formula; symmetry; measured; method; result
Mg₃FePt₄; P4/mmm; -; r²SCAN; cell volume per atom 15.2 Å3/atom
ZrPt₂Au; I4/mmm; -; r²SCAN; "unscreened intraband plasma energy 4.71 eV; minimum unscreened ħω_p over polarizations 4.29 eV; ħω of the lowest plasmon 1.05 eV; onset of interband transitions 0.93 eV; extent of the optically clear region above the plasmon energy 0.00 eV; total solar absorptance of an opaque surface 48 %"
CdNpTiO₆; P-31c; -; r2SCAN+U; magnetisation μ0M 0.099 T
TlUWO₆; Imma; -; r2SCAN+U shifted to the HSE06 gap; "calculated E_onset − Eg 1.42 eV; direct-transition absorption onset at α = 10 × 10⁴ cm⁻¹ 4.24 eV; optical absorption coefficient for vertical transitions at a wavelength of 589 nm 0.00 per μm; ideal solar cell efficiency for a 0.5 μm thick absorber with direct absorption only 0.8 %"
NiSnGe; F-43m; -; r²SCAN; "CIE 1976 lightness 84; CIE a* 1; CIE b* 8; CIELAB chroma C* 8"
C₂H₉Cl₂NNiO₄; P2₁; -; r2SCAN+U+rVV10; "electron DOS effective mass 9.4 m0; effective DOS Nc (T = 300 K) 7.2e+20 cm^-3; ΔE to next CB (same spin) 0.00 eV; energy distance to the bottom of the conduction band of opposite spin 1.36 eV; hole effective mass 4.9 m0; mdh* 5.1 m0"
Ca₃Au₈Sn₃; C2/m; -; r²SCAN; "plasma energy 4.13 eV; rms Fermi velocity ⟨v_F²⟩^(1/2) 6.05 ×10⁵ m/s; electrical resistivity times electron MFP 18.7 ×10⁻¹⁶ Ω m²; minimum plasma energy ħω_p 3.37 eV; plasma frequency along the direction where it is highest 4.84 eV; ρλ product along the best axis 14.0 ×10⁻¹⁶ Ω m²"
Sc₃Co₂In₃; Immm; -; r²SCAN; "G-modulus 52.2 GPa; modulus of elasticity 129 GPa; Poisson ratio (ν) 0.24; density 6.52 g/cm^3; bulk modulus 81.5 GPa; universal anisotropy factor AU 0.28"
SrMgRu₂O₈; P-3m1; -; r²SCAN; energy offset ΔE to the next same-spin valence band 0.02 eV
Rb₃Ce₂CdS₆; C2/m; -; HSE06; calculated Eg^dir 0.32 eV
azane (NH₃); P2₁3; -; r2SCAN+rVV10; formation enthalpy -0.36 eV per atom
CuAu-ordered Ga2AsP; P-4m2; GaP0.5As0.5 (alloy, F-43m): smallest direct gap = 2.04 eV (polycrystal, 1e+17 carriers per cm³, 300 K, electroreflectance), band gap = 2.05 eV; HSE06; "calculated Eg^dir 1.96 eV; calculated fundamental gap including spin–orbit effects 1.81 eV"
Zr₂Pd₂InBi; I-42d; -; r2SCAN shifted to the HSE06 gap with spin–orbit coupling; "no(589 nm) 5.04; refractive index for 589 nm light polarised parallel to the c-axis 5.29"
ordered Cs₁.₅Na₀.₅AgAs; Pm; -; r2SCAN+rVV10; "n(Cs 5p) per atom summed over filled states 6.0; centre of gravity of the occupied Cs 5p states with respect to the top of the valence band -9.40 eV; n(Ag 4d) per atom summed over filled states 9.8; centre of gravity of the occupied Ag 4d states with respect to the top of the valence band -3.97 eV; n(As 4s) per atom summed over filled states 1.8; centre of gravity of the occupied As 4s states with respect to the top of the valence band -9.53 eV"
AcPdSbH; P3m1; -; r²SCAN; "ε″ (interband, 3 eV) 9.5; ε″ (interband, 5 eV) 8.1"
NiFeCrO4; P4122; -; r²SCAN; "average spin moment per Ni atom including induced moments 1.83 μB; average spin moment per Fe atom including induced moments 4.6 μB; average spin moment per Cr atom including induced moments 2.77 μB"
MgHf₂Zr₂; C2/c; -; r²SCAN; "density of states at the Fermi level with spin-orbit coupling 0.97 per eV per atom; cohesive energy with SOC 4.92 eV per atom"
Cs2CdSn; Cmcm; -; r2SCAN shifted to the HSE06 gap; "calculated E_onset − Eg 0.38 eV; direct-transition absorption onset at α = 10 × 10⁴ cm⁻¹ 1.54 eV; optical absorption coefficient for vertical transitions at a wavelength of 589 nm 36 per μm; ideal solar cell efficiency for a 0.5 μm thick absorber with direct absorption only 17.1 %"
FeMo2Se4; P-1; -; r²SCAN; electron effective mass m* 0.58 m0
BaAg₄In₆; P-6m2; -; r²SCAN; "Ba 5d PDOS at EF (states/eV/Ba atom) 0.44; Ag 4d PDOS at EF (states/eV/Ag atom) 0.048; In 5s PDOS at EF (states/eV/In atom) 0.11; In 5p PDOS at EF (states/eV/In atom) 0.35"
CaFe3F9; P21/m; -; r2SCAN+U; "antiferromagnetic-to-paramagnetic transition temperature 84 K; TMF 213 K; TCW -184 K; total magnon bandwidth W_mag 30 meV; spin-wave velocity vsw (maximum) 6.0 km s⁻¹; magnon velocity (minimum) 1.9 km s⁻¹"
Bi₂CuUS₆; R3; -; r2SCAN+rVV10; "avg. Bader vol. (Bi) 22.6 Å³; avg. Bader vol. (Cu) 15.9 Å³; avg. Bader vol. (U) 18.3 Å³; avg. Bader vol. (S) 28.2 Å³"
Sc₄RuIn₃; P4/mmm; -; r²SCAN; g(EF) 0.40 per eV per atom
CsPbCuF₆; Imma; -; r²SCAN; cell volume per atom 17.6 Å3/atom